Relaxed structures from a DFT study of P on Si's site near the interface of SiO2 on Si0.75Ge0.25(001) strained to Si

They can include metastable forms and reference structures, such as a clean host or a free molecule. Learned potentials proposed many of the starting structures, and made any amorphous part.

A periodic cell (Ge20H6O69PSi112, charge -1), relaxed in r2SCAN:
208
Lattice="10.8886 0 0 0 10.8886 0 0.5327 0.1803 30.2467" pbc="T T T"
O 2.822 8.206 0.132
O 8.333 2.718 0.234
Si 1.671 7.114 0.611
Si 3.941 9.321 0.645
Si 1.31 1.292 0.727
Si 4.422 4.117 0.667
Si 7.264 1.577 0.782
Si 9.448 3.779 0.849
Si 7.473 7.391 0.782
Si 9.16 9.113 0.769
Si 2.822 5.421 1.854
Si 2.841 0.042 1.987
Si 8.338 5.527 1.979
Si 0.108 8.211 1.984
Si 5.587 8.212 1.951
Si 5.7 2.777 2.079
Si 8.302 10.856 2.108
Si 0.047 2.601 2.183
Si 4.224 1.414 3.338
Si 1.509 4.069 3.317
Si 4.207 6.79 3.269
Si 7.017 4.163 3.416
Si 9.709 6.816 3.387
Si 1.482 9.561 3.36
Si 6.86 9.556 3.416
Si 9.611 1.29 3.539
Si 2.881 2.769 4.708
Si 2.875 8.176 4.66
Si 8.304 8.194 4.704
Si 8.312 2.766 4.794
Ge 0.138 5.403 4.763
Ge 5.535 5.456 4.753
Ge 5.508 10.908 4.797
Ge 0.126 10.827 4.852
Ge 1.536 6.836 6.138
Ge 1.528 1.409 6.163
Ge 6.928 1.417 6.189
Si 4.187 4.085 6.163
Si 9.66 4.061 6.197
Ge 6.954 6.857 6.158
Si 4.15 9.501 6.153
Si 9.606 9.479 6.195
Si 2.862 5.439 7.547
Si 8.298 5.427 7.529
Si 5.533 8.197 7.537
Si 10.988 8.152 7.531
Si 2.84 10.868 7.538
Si 8.287 10.879 7.549
Si 11.005 2.727 7.565
Si 5.53 2.76 7.555
Si 4.172 1.383 8.879
Si 9.623 1.376 8.912
Si 1.505 4.067 8.901
Si 6.942 4.08 8.897
Si 4.188 6.835 8.909
Si 9.634 6.799 8.888
Si 1.47 9.508 8.881
Si 6.91 9.534 8.901
Si 8.276 8.158 10.219
Si 2.861 2.732 10.27
Si 8.284 2.743 10.277
Ge 5.544 5.424 10.281
Ge 10.982 5.398 10.269
Si 2.834 8.199 10.261
Ge 10.964 10.842 10.284
Ge 5.51 10.908 10.272
Ge 1.504 1.363 11.675
Ge 6.881 1.423 11.712
Si 4.192 4.055 11.694
Si 9.628 4.055 11.698
Ge 1.504 6.792 11.675
Ge 6.946 6.827 11.696
Si 9.567 9.462 11.651
Si 4.134 9.569 11.676
Si 10.997 2.712 13.032
Si 10.902 8.1 12.991
Si 5.505 8.227 12.986
Si 8.203 10.803 12.982
Si 2.884 5.404 13.062
Si 8.294 5.405 13.083
Si 2.834 10.892 13.125
Si 5.489 2.774 13.157
Si 9.572 1.281 14.242
Si 1.393 9.417 14.295
Si 1.532 4.029 14.393
Si 4.22 6.877 14.367
Si 6.833 9.521 14.41
Si 6.936 4.114 14.499
Si 9.605 6.795 14.459
Si 4.138 1.426 14.554
Si 10.864 10.732 15.546
Si 8.333 2.627 15.688
Si 2.766 8.164 15.696
Ge 11.021 5.377 15.771
Ge 5.705 5.712 15.833
Si 8.224 8.195 15.757
Si 2.983 2.966 15.94
Ge 5.531 10.909 15.892
O 1.025 0.838 16.328
Si 10.029 3.597 16.968
Si 1.749 6.541 17.044
Si 9.353 9.748 17.006
Si 7.26 1.138 17.138
Si 4.139 4.604 17.093
Si 3.914 9.612 17.103
Si 0.766 1.996 17.425
O 2.273 2.606 17.453
Ge 6.874 7.187 17.463
O 2.94 5.606 17.679
O 8.33 10.864 17.664
H 2.992 10.52 17.843
H 9.621 3.975 18.339
O 6.778 2.011 18.445
O 4.959 3.986 18.371
O 0.967 7.221 18.421
O 9.947 8.899 18.416
Si 5.299 8.56 18.607
O 11.153 1.231 18.772
Si 6.276 3.404 19.091
P 10.559 7.665 19.089
O 7.503 4.489 19.157
O 9.582 6.473 19.152
Si 7.914 6.055 19.35
O 5.919 9.829 19.483
O 4.718 7.524 19.764
Si 10.883 1.221 20.348
O 10.959 8.082 20.524
O 5.828 3.102 20.603
O 9.299 1.148 20.734
O 0.653 10.714 20.901
O 4.625 0.78 21.03
O 0.649 2.548 20.965
O 7.784 6.349 20.96
Si 5.605 10.39 20.97
O 3.241 2.956 21.248
Si 4.543 7.651 21.37
Si 4.706 2.339 21.466
Si 10.875 9.397 21.542
O 7.001 10.874 21.614
O 1.566 4.926 21.689
O 3.026 7.219 21.739
Si 8.564 0.209 21.843
Si 1.774 3.305 21.835
O 4.885 9.184 21.794
O 9.299 9.643 21.784
O 5.537 6.669 22.176
Si 7.035 6.117 22.397
Si 2.342 6.026 22.593
O 7.007 4.554 22.839
O 0.759 9.031 22.884
O 5.213 2.532 22.994
O 8.785 0.858 23.294
O 1.552 2.772 23.34
O 3.504 5.209 23.359
O 7.726 6.971 23.588
O 1.361 6.651 23.711
Si 6.234 3.495 23.81
H 2.001 3.191 24.084
Si 0.671 8.039 24.165
O 10.028 7.749 24.497
O 7.261 2.546 24.61
Si 8.122 1.181 24.731
O 5.388 4.351 24.893
Si 3.959 5.096 24.903
Si 8.585 7.22 24.945
O 7.19 10.804 25.164
O 1.395 8.713 25.414
O 4.082 6.566 25.544
O 2.786 4.189 25.563
O 9.351 1.439 25.742
O 8.729 5.814 25.741
O 7.954 8.37 25.899
O 5.437 8.836 25.964
H 2.871 10.627 26.119
Si 6.882 9.562 26.176
O 0.77 2.71 26.395
Si 2.148 9.464 26.643
Si 4.542 7.659 26.656
Si 10.169 2.246 26.88
Si 2.049 3.578 26.875
O 9.351 3.614 27.2
Si 8.974 5.195 27.228
O 3.217 8.381 27.246
O 3.121 2.624 27.606
O 5.281 4.169 27.654
O 1.06 9.96 27.727
O 6.934 10.193 27.666
O 1.638 4.813 27.815
O 5.393 6.842 27.77
O 10.193 6.038 27.909
O 5.385 1.459 27.965
O 7.599 5.374 28.044
O 10.358 1.202 28.102
Si 4.581 2.829 28.274
Si 6.02 5.455 28.348
Si 6.159 0.249 28.743
Si 0.583 5.552 28.801
Si 11.044 10.781 28.801
O 9.943 9.775 29.429
O 1.381 6.757 29.515
O 5.099 10.211 29.535
H 7.718 7.334 29.592
O 7.225 0.96 29.711
O 10.907 4.465 29.838
O 4.454 3.123 29.854
O 5.776 5.371 29.945
O 1.048 0.366 30.047
H 2.366 2.46 30.025

A periodic cell (Ge20H6O69PSi112, charge -1), relaxed in r2SCAN:
208
Lattice="10.8886 0 0 0 10.8886 0 0.5327 0.1803 30.2467" pbc="T T T"
O 2.804 8.21 0.141
O 8.313 2.724 0.243
Si 1.649 7.11 0.587
Si 3.927 9.331 0.619
Si 1.286 1.298 0.705
Si 4.419 4.109 0.657
Si 9.154 9.122 0.743
Si 7.247 1.574 0.771
Si 9.434 3.79 0.829
Si 7.455 7.4 0.752
Si 2.809 5.423 1.836
Si 5.575 8.221 1.932
Si 2.824 0.057 1.967
Si 8.318 5.543 1.96
Si 0.097 8.217 1.968
Si 5.688 2.776 2.078
Si 8.294 10.864 2.097
Si 10.921 2.613 2.172
Si 4.204 1.42 3.333
Si 1.488 4.086 3.309
Si 4.193 6.795 3.252
Si 1.463 9.577 3.342
Si 6.998 4.178 3.403
Si 9.69 6.827 3.374
Si 6.841 9.571 3.403
Si 9.6 1.299 3.526
Si 2.862 2.784 4.71
Ge 5.523 5.474 4.743
Si 2.86 8.195 4.651
Si 8.285 8.21 4.709
Ge 5.499 0.042 4.791
Si 8.302 2.783 4.786
Ge 0.13 5.431 4.756
Ge 0.116 10.845 4.843
Ge 1.518 6.864 6.126
Ge 6.928 6.871 6.148
Si 4.138 9.527 6.142
Ge 1.503 1.427 6.155
Ge 6.911 1.443 6.176
Si 4.173 4.109 6.156
Si 9.648 4.09 6.184
Si 9.592 9.508 6.191
Si 2.85 5.482 7.54
Si 8.286 5.462 7.525
Si 5.525 8.227 7.532
Si 10.985 8.185 7.532
Si 2.828 10.905 7.534
Si 8.272 10.922 7.545
Si 5.528 2.79 7.552
Si 10.997 2.759 7.563
Si 4.162 1.417 8.877
Si 9.612 1.408 8.919
Si 1.489 4.113 8.896
Si 6.926 4.121 8.903
Si 9.628 6.831 8.886
Si 4.18 6.869 8.913
Si 1.456 9.55 8.89
Si 6.889 9.579 8.897
Si 8.268 8.209 10.22
Ge 5.498 0.061 10.283
Si 2.854 2.781 10.269
Si 8.275 2.788 10.3
Ge 10.981 5.449 10.28
Ge 5.547 5.48 10.293
Si 2.83 8.243 10.284
Ge 10.964 10.895 10.295
Ge 1.492 1.419 11.67
Ge 6.867 1.457 11.714
Si 4.184 4.116 11.694
Si 9.623 4.12 11.713
Ge 1.485 6.847 11.687
Ge 6.936 6.892 11.695
Si 9.564 9.514 11.654
Si 4.134 9.612 11.706
Si 11.002 2.763 13.046
Si 10.905 8.153 13.025
Si 5.533 8.29 13.028
Si 8.197 10.865 13.002
Si 2.884 5.487 13.078
Si 8.302 5.512 13.092
Si 2.797 10.953 13.135
Si 5.5 2.831 13.157
Si 9.586 1.329 14.258
Si 1.343 9.514 14.345
Si 1.518 4.107 14.401
Si 4.226 6.945 14.401
Si 4.126 1.469 14.542
Si 6.929 4.218 14.474
Si 9.596 6.877 14.524
Si 6.883 9.556 14.466
Si 8.321 2.73 15.636
Si 2.74 8.234 15.71
Si 10.83 10.814 15.673
Ge 11.033 5.45 15.801
Si 2.998 3.04 15.94
Ge 5.755 5.805 15.864
Si 8.339 8.351 15.893
Ge 5.515 10.959 15.865
O 1.072 0.96 16.296
Si 10.023 3.64 16.955
Si 7.188 1.282 17.061
Si 4.164 4.682 17.09
Si 1.733 6.639 17.102
Si 3.939 9.646 17.107
Si 9.417 9.909 17.335
Si 0.792 2.066 17.45
O 2.287 2.716 17.44
Ge 6.982 7.226 17.499
O 8.253 0.188 17.571
O 2.967 5.683 17.605
H 3.033 10.564 17.851
O 6.638 2.127 18.34
H 9.547 3.98 18.306
O 4.904 4.12 18.428
O 0.98 7.244 18.424
Si 5.33 8.543 18.592
O 9.917 9.346 18.689
O 0.342 1.329 18.805
Si 6.223 3.482 19.101
O 9.608 6.34 19.093
O 7.466 4.521 19.167
Si 8.03 6.049 19.366
O 5.917 9.803 19.484
P 11.135 6.497 19.673
O 4.703 7.485 19.701
Si 10.919 1.044 20.356
O 5.811 3.09 20.599
O 9.325 0.993 20.721
O 11.041 7.734 20.694
O 0.684 10.509 20.793
O 7.836 6.351 20.972
Si 5.617 10.308 20.994
O 4.683 0.728 21.068
O 0.669 2.302 21.149
O 3.251 2.871 21.267
Si 4.517 7.563 21.312
Si 10.89 9.174 21.415
Si 4.729 2.29 21.479
O 3.026 7.028 21.66
O 7.025 10.714 21.66
O 4.823 9.102 21.757
O 9.326 9.465 21.754
Si 8.611 10.911 21.814
O 1.537 4.711 21.944
Si 1.802 3.095 21.961
O 5.55 6.623 22.119
Si 7.055 6.112 22.373
Si 2.367 5.91 22.638
O 7.037 4.551 22.835
O 0.753 9.006 22.857
O 5.254 2.506 23
O 8.837 0.697 23.273
O 3.597 5.173 23.391
O 1.753 2.495 23.462
O 7.697 6.971 23.598
Si 6.293 3.466 23.789
O 1.459 6.641 23.755
Si 0.694 8.021 24.119
H 2.187 2.994 24.161
O 7.356 2.509 24.536
O 10.066 7.65 24.49
Si 8.179 1.123 24.671
O 5.464 4.281 24.928
Si 4.045 5.048 24.923
Si 8.599 7.2 24.92
O 7.206 10.801 25.183
O 1.366 8.713 25.408
O 2.857 4.164 25.6
O 4.169 6.513 25.579
O 9.398 1.403 25.704
O 8.688 5.791 25.739
O 8 8.364 25.896
O 5.47 8.82 25.982
H 2.881 10.611 26.113
Si 6.919 9.545 26.167
O 0.785 2.717 26.398
Si 2.152 9.441 26.611
Si 4.571 7.644 26.661
Si 10.181 2.228 26.841
Si 2.069 3.57 26.875
O 9.346 3.585 27.184
Si 8.96 5.165 27.204
O 3.226 8.357 27.221
O 3.11 2.603 27.645
O 5.264 4.174 27.677
O 1.093 9.94 27.741
O 6.954 10.172 27.674
O 1.655 4.805 27.824
O 5.41 6.856 27.818
O 10.182 6.009 27.892
O 5.4 1.461 27.96
O 10.368 1.191 28.082
O 7.606 5.34 28.068
Si 4.581 2.819 28.274
Si 6.026 5.453 28.355
Si 6.165 0.238 28.718
Si 0.577 5.542 28.774
Si 11.052 10.772 28.771
O 9.942 9.771 29.413
O 1.352 6.759 29.506
O 5.088 10.214 29.52
H 7.707 7.346 29.562
O 7.215 0.941 29.718
O 10.908 4.468 29.838
O 4.462 3.099 29.867
H 2.348 2.47 30.012
O 5.786 5.363 29.962
O 1.022 0.362 30.051

A periodic cell (Ge20H6O69PSi112, charge +1), relaxed in r2SCAN:
208
Lattice="10.8886 0 0 0 10.8886 0 0.5327 0.1803 30.2467" pbc="T T T"
O 2.81 8.206 0.145
O 8.319 2.722 0.242
Si 4.421 4.111 0.647
Si 1.655 7.107 0.588
Si 3.933 9.326 0.625
Si 1.298 1.288 0.702
Si 9.157 9.119 0.749
Si 7.252 1.572 0.766
Si 9.442 3.786 0.825
Si 7.459 7.395 0.757
Si 2.815 5.421 1.838
Si 5.581 8.217 1.939
Si 2.834 0.055 1.972
Si 8.327 5.539 1.963
Si 0.103 8.214 1.97
Si 5.693 2.778 2.07
Si 8.297 10.863 2.099
Si 0.039 2.607 2.168
Si 4.215 1.421 3.334
Si 1.494 4.081 3.308
Si 4.198 6.792 3.256
Si 1.47 9.575 3.343
Si 7.003 4.174 3.402
Si 9.698 6.824 3.377
Si 6.848 9.568 3.406
Si 9.606 1.297 3.526
Si 2.87 2.783 4.711
Ge 5.529 5.47 4.744
Si 2.867 8.196 4.654
Si 8.293 8.208 4.711
Ge 5.509 0.042 4.793
Si 8.309 2.781 4.787
Ge 0.138 5.428 4.759
Ge 0.123 10.842 4.843
Ge 1.524 6.866 6.129
Ge 6.934 6.867 6.147
Si 4.148 9.529 6.143
Ge 1.511 1.423 6.153
Ge 6.923 1.439 6.182
Si 4.179 4.109 6.16
Si 9.655 4.088 6.186
Si 9.602 9.505 6.192
Si 2.857 5.487 7.542
Si 8.291 5.46 7.527
Si 5.536 8.226 7.531
Si 10.99 8.184 7.539
Si 2.838 10.907 7.536
Si 5.537 2.79 7.554
Si 11.008 2.755 7.563
Si 8.288 10.918 7.55
Si 4.171 1.422 8.88
Si 9.628 1.405 8.926
Si 1.493 4.117 8.893
Si 6.933 4.119 8.91
Si 9.629 6.826 8.893
Si 4.192 6.871 8.916
Si 1.467 9.552 8.891
Si 6.907 9.57 8.897
Si 8.271 8.197 10.234
Si 2.873 2.807 10.266
Si 8.284 2.782 10.302
Ge 10.973 5.435 10.286
Ge 5.556 5.482 10.301
Si 2.835 8.24 10.284
Ge 5.518 10.948 10.271
Ge 10.992 10.902 10.306
Si 9.587 9.506 11.644
Ge 1.518 1.459 11.669
Ge 6.872 1.458 11.713
Si 4.194 4.13 11.715
Si 9.614 4.107 11.733
Ge 1.492 6.824 11.676
Ge 6.941 6.876 11.726
Si 4.152 9.619 11.685
Si 10.927 8.139 13.011
Si 5.504 8.274 13.031
Si 8.22 10.861 12.978
Si 2.875 0.13 13.101
Si 11.015 2.774 13.07
Si 2.877 5.489 13.105
Si 8.282 5.466 13.142
Si 5.52 2.844 13.169
Si 1.421 9.552 14.216
Si 9.582 1.333 14.258
Si 4.188 6.957 14.446
Si 6.868 9.571 14.411
Si 1.538 4.099 14.454
Si 9.621 6.838 14.512
Si 4.19 1.505 14.59
Si 6.902 4.182 14.576
Si 10.898 10.784 15.552
Si 8.34 2.667 15.713
Si 2.846 8.47 15.676
Si 8.22 8.23 15.794
Ge 5.661 0.13 15.878
Ge 10.994 5.391 15.852
Ge 5.634 5.777 15.944
Si 2.988 3.025 16.006
O 1.066 0.88 16.325
O 1.87 7.898 16.912
Si 10.026 3.584 17.002
Si 9.437 9.724 17.034
Si 4.064 9.814 17.093
Si 7.36 1.158 17.176
Si 4.05 4.671 17.236
Si 0.774 1.994 17.462
O 2.271 2.631 17.495
Si 1.463 6.449 17.463
Ge 6.894 7.219 17.507
O 8.429 10.872 17.688
H 3.15 10.738 17.82
O 2.796 5.601 17.887
O 10.118 8.769 18.3
O 6.792 2.029 18.439
O 4.931 3.992 18.432
H 9.61 3.954 18.37
Si 5.32 8.611 18.616
O 11.149 1.202 18.772
P 10.712 7.48 18.98
Si 6.274 3.405 19.118
O 7.482 4.505 19.133
O 9.595 6.396 19.138
Si 7.945 6.048 19.372
O 5.981 9.824 19.517
O 4.652 7.568 19.71
Si 10.918 1.147 20.364
O 11.13 7.982 20.405
O 5.86 3.071 20.623
O 9.339 1.063 20.76
O 0.709 10.626 20.845
O 0.691 2.47 20.975
O 7.821 6.34 20.968
Si 5.65 10.348 21.02
O 4.684 0.744 21.057
O 3.272 2.908 21.234
Si 4.526 7.621 21.337
Si 4.735 2.304 21.487
Si 10.946 9.28 21.452
O 1.59 4.859 21.708
O 3.024 7.154 21.715
O 9.36 9.512 21.667
O 7.053 10.779 21.676
Si 1.81 3.239 21.849
O 4.888 9.139 21.795
Si 8.631 10.965 21.852
O 5.538 6.616 22.081
Si 7.033 6.099 22.387
Si 2.369 5.965 22.606
O 7.02 4.538 22.821
O 0.79 8.926 22.819
O 5.23 2.506 23.01
O 8.89 0.672 23.321
O 1.609 2.694 23.35
O 3.555 5.164 23.356
O 7.673 6.968 23.592
O 1.401 6.591 23.734
Si 6.281 3.46 23.797
H 2.053 3.116 24.094
Si 0.674 7.979 24.133
O 10.023 7.683 24.433
O 7.354 2.496 24.512
Si 8.178 1.116 24.706
O 5.443 4.298 24.904
Si 4.012 5.05 24.901
Si 8.578 7.199 24.925
O 7.195 10.791 25.172
O 1.352 8.693 25.39
O 4.134 6.524 25.533
O 2.831 4.155 25.567
O 9.38 1.401 25.742
O 8.71 5.792 25.727
O 7.982 8.36 25.892
O 5.454 8.815 25.962
H 2.852 10.599 26.078
Si 6.897 9.54 26.17
O 0.779 2.709 26.386
Si 4.551 7.638 26.639
Si 2.134 9.434 26.605
Si 10.182 2.233 26.867
Si 2.062 3.566 26.866
O 9.35 3.594 27.191
Si 8.966 5.175 27.208
O 3.207 8.35 27.202
O 3.112 2.606 27.625
O 5.271 4.163 27.66
O 1.068 9.934 27.719
O 6.941 10.168 27.669
O 1.65 4.807 27.805
O 5.389 6.84 27.782
O 10.187 6.021 27.891
O 5.394 1.454 27.959
O 7.6 5.359 28.046
O 10.38 1.202 28.106
Si 4.58 2.816 28.267
Si 6.02 5.449 28.338
Si 6.162 0.237 28.722
Si 0.582 5.543 28.771
Si 11.055 10.768 28.778
O 9.943 9.772 29.421
O 1.365 6.754 29.504
O 5.092 10.21 29.527
H 7.709 7.339 29.568
O 7.22 0.939 29.713
O 10.911 4.467 29.831
O 4.459 3.103 29.858
O 5.78 5.366 29.945
O 1.051 0.34 30.046
H 2.352 2.464 30.01

A periodic cell (Ge20H6O69PSi112, net moment 1 μB), relaxed in r2SCAN:
208
Lattice="10.8886 0 0 0 10.8886 0 0.5327 0.1803 30.2467" pbc="T T T"
O 2.839 8.2 0.146
O 8.347 2.707 0.246
Si 4.45 4.1 0.629
Si 1.688 7.098 0.59
Si 3.963 9.321 0.62
Si 1.304 1.293 0.711
Si 7.279 1.553 0.758
Si 9.46 3.778 0.84
Si 7.477 7.378 0.757
Si 9.171 9.098 0.751
Si 2.851 5.412 1.831
Si 5.606 8.209 1.937
Si 2.852 0.046 1.96
Si 8.342 5.527 1.968
Si 0.126 8.199 1.964
Si 5.713 2.759 2.055
Si 8.322 10.848 2.096
Si 0.069 2.616 2.181
Si 4.234 1.408 3.324
Si 1.527 4.083 3.311
Si 4.228 6.781 3.252
Si 1.494 9.562 3.335
Si 7.02 4.154 3.396
Si 9.722 6.812 3.374
Si 6.874 9.557 3.406
Si 9.635 1.285 3.52
Si 2.894 8.182 4.645
Si 2.896 2.771 4.706
Ge 5.555 5.455 4.741
Si 8.319 8.196 4.709
Ge 5.529 0.03 4.785
Si 8.332 2.765 4.78
Ge 0.165 5.422 4.757
Ge 0.15 10.831 4.837
Ge 1.538 1.412 6.15
Ge 1.556 6.854 6.124
Ge 6.964 6.851 6.143
Si 4.173 9.511 6.136
Ge 6.945 1.424 6.173
Si 4.205 4.093 6.153
Si 9.682 4.074 6.175
Si 9.63 9.495 6.187
Si 5.56 2.771 7.545
Si 8.323 5.443 7.52
Si 2.885 5.468 7.537
Si 0.139 8.177 7.527
Si 5.562 8.208 7.525
Si 2.864 10.89 7.527
Si 8.31 10.905 7.542
Si 0.142 2.745 7.557
Si 4.197 1.398 8.873
Si 9.647 1.395 8.916
Si 1.522 4.1 8.891
Si 6.958 4.098 8.895
Si 9.672 6.817 8.87
Si 4.22 6.85 8.91
Si 1.497 9.541 8.891
Si 6.933 9.555 8.89
Si 8.316 8.184 10.21
Si 2.888 2.767 10.262
Si 8.302 2.766 10.296
Ge 11.017 5.441 10.273
Ge 5.586 5.455 10.289
Si 2.872 8.227 10.278
Ge 5.543 10.93 10.269
Ge 11.008 10.892 10.295
Si 9.61 9.5 11.639
Ge 1.525 1.426 11.681
Ge 6.899 1.429 11.719
Si 4.221 4.087 11.69
Si 9.643 4.114 11.691
Ge 1.532 6.829 11.68
Ge 6.999 6.849 11.682
Si 4.19 9.59 11.691
Si 11.015 2.79 13.039
Si 10.952 8.148 13.011
Si 5.598 8.247 12.994
Si 8.247 10.837 12.999
Si 2.925 5.459 13.07
Si 8.333 5.464 13.116
Si 2.868 10.956 13.109
Si 5.532 2.805 13.165
Si 9.585 1.372 14.245
Si 1.429 9.511 14.297
Si 1.508 4.133 14.409
Si 4.318 6.89 14.365
Si 6.922 9.516 14.446
Si 6.952 4.163 14.517
Si 9.658 6.85 14.505
Si 4.163 1.454 14.563
Si 10.898 10.855 15.547
Si 2.858 8.218 15.612
Si 8.322 2.686 15.733
Si 2.951 3.029 15.906
Ge 11.07 5.495 15.87
Ge 5.778 5.745 15.914
Si 8.312 8.216 15.884
Ge 5.571 10.903 15.85
O 1.026 0.936 16.389
Si 10.002 3.693 16.961
Si 7.223 1.14 17.14
Si 4.114 4.637 17.072
Si 1.849 6.729 17.072
Si 4.034 9.563 17.089
Si 9.457 9.859 17.058
O 2.236 2.753 17.419
Si 0.742 2.108 17.481
O 2.993 5.708 17.647
Ge 7.065 7.087 17.592
O 8.353 10.939 17.647
H 3.118 10.474 17.834
O 4.746 3.849 18.346
O 1.337 7.672 18.341
O 6.516 1.83 18.44
O 10.315 9.334 18.389
Si 5.419 8.508 18.631
O 11.216 1.349 18.848
Si 6.015 3.22 19.098
O 7.252 4.236 19.09
P 10.87 8.019 19.13
O 9.569 5.251 19.202
H 10.122 6.061 19.283
Si 8 5.629 19.376
O 5.926 9.841 19.475
O 4.796 7.502 19.778
Si 10.858 1.492 20.409
O 0.626 8.649 20.451
O 5.574 2.998 20.615
O 9.266 1.313 20.708
O 0.478 2.927 20.894
O 7.791 6.127 20.925
Si 5.663 10.374 20.988
O 4.56 0.658 21.139
O 0.734 0.298 21.215
O 3.055 2.799 21.439
Si 4.663 7.625 21.392
Si 4.544 2.222 21.572
O 1.687 5.103 21.566
Si 11.077 9.717 21.605
O 7.057 10.938 21.55
O 9.451 9.783 21.685
Si 8.615 0.291 21.794
Si 1.645 3.492 21.844
O 3.129 7.348 21.798
O 5.124 9.109 21.847
O 5.571 6.543 22.161
Si 7.063 5.97 22.371
Si 2.383 6.151 22.574
O 6.995 4.416 22.839
O 0.812 9.266 23.01
O 5.137 2.455 23.062
O 8.792 0.892 23.279
O 1.203 3.133 23.353
O 3.467 5.26 23.378
O 7.762 6.847 23.544
O 1.347 6.773 23.638
Si 6.188 3.419 23.837
H 1.766 3.382 24.093
Si 0.657 8.136 24.157
O 10 7.82 24.416
Si 8.124 1.152 24.721
O 7.2 2.479 24.669
O 5.364 4.338 24.889
Si 3.944 5.097 24.902
Si 8.609 7.183 24.884
O 7.232 10.739 25.137
O 1.33 8.662 25.51
O 2.773 4.182 25.561
O 4.072 6.549 25.582
O 9.346 1.419 25.747
O 8.828 5.795 25.704
O 7.923 8.283 25.867
O 5.429 8.827 25.973
Si 6.897 9.512 26.147
H 2.857 10.595 26.093
O 0.785 2.669 26.406
Si 4.541 7.652 26.672
Si 2.147 9.446 26.665
Si 10.172 2.227 26.87
Si 2.063 3.545 26.865
O 9.376 3.605 27.206
Si 9.011 5.189 27.195
O 3.228 8.381 27.28
O 3.152 2.596 27.585
O 5.314 4.152 27.646
O 6.966 10.157 27.643
O 1.661 4.765 27.835
O 5.397 6.838 27.792
O 1.11 9.98 27.788
O 10.216 6.025 27.915
O 5.423 1.444 27.955
O 7.624 5.391 27.995
O 10.348 1.193 28.112
Si 4.61 2.81 28.247
Si 6.05 5.447 28.32
Si 6.195 0.222 28.707
Si 0.607 5.532 28.788
Si 11.035 10.781 28.809
O 9.936 9.752 29.419
O 1.405 6.742 29.504
O 5.13 10.196 29.52
H 7.731 7.324 29.567
O 7.257 0.924 29.697
O 4.466 3.104 29.835
O 10.933 4.468 29.856
O 5.827 5.344 29.93
H 2.363 2.427 29.977
O 0.974 0.365 30.11
